First-principles data

AlB8Nb3 [P6/mmm] / r2SCAN, at 300 K with vibrations / V(300 K) from r2SCAN with phonon contributions: 9.20 Å3/atom